* Ta2Fe [I4/mmm]: r²SCAN λ_dip (reflectance) 480 nm, reflectance at the dip minimum 55 %
* BaMg2Ni9 [R-3m]: r²SCAN average Bader charge of Ba 1.02 e, average Bader charge of Mg 1.59 e, average Bader charge of Ni -0.47 e
* Zr5NbRu4 [P4/mmm], 99Ru Mössbauer spectrum: r²SCAN mean IS (vs. metallic Ru) -0.04 mm/s
* AgMgUS4 [Imma]: r²SCAN effective mass of holes in the c direction 1.3 mₑ, hole effective mass along the a axis 4.5 mₑ, hole effective mass along [010] 4.6 mₑ
* Cs3Cd2F7 [I4/mmm]: r²SCAN heat of formation -2.76 eV atom⁻¹
* K2MoOS3 [Pnma]: r2SCAN+rVV10 hole effective mass along [010] 0.99 mₑ, hole effective mass along the a axis 2.1 mₑ, effective mass of holes in the c direction 7.5 mₑ
* Zn2InSbO6 [R3]: r²SCAN effective mass of holes in the a–b plane 3.3 mₑ, effective mass of holes in the c direction 8.5 mₑ
* cobalt(III) phosphate [Pna2_1]: r2SCAN+U hole effective mass along [010] 16 mₑ, hole effective mass along the a axis 16 mₑ, effective mass of holes in the c direction 28 mₑ
* Sc3Ru2Si3 [Cmcm]: r²SCAN mean ε2 over 800–2500 nm (interband only, no Drude term) 29
* Ca3Mg7Pt4 [C2/m]: r²SCAN C46 2.7 GPa
* C20H30N4O10 [P-1]: r2SCAN+rVV10 m_e* at 20° from the (100) plane normal 8.5 mₑ, electron effective mass at 9° from the c axis 11 mₑ, conduction-band effective mass 9° off the ac-plane normal 26 mₑ
* CuRuO4 [I4_1/a]: r2SCAN+U+rVV10 electron occupation of the 3d subshell per copper atom 9.5, barycentre of the filled part of the Cu 3d band referenced to the Fermi energy -2.41 eV, electron occupation of the 4d subshell per ruthenium atom 5.4, barycentre of the filled part of the Ru 4d band referenced to the Fermi energy -6.35 eV, electron occupation of the 2p subshell per oxygen atom 4.7, barycentre of the filled part of the O 2p band referenced to the Fermi energy -4.80 eV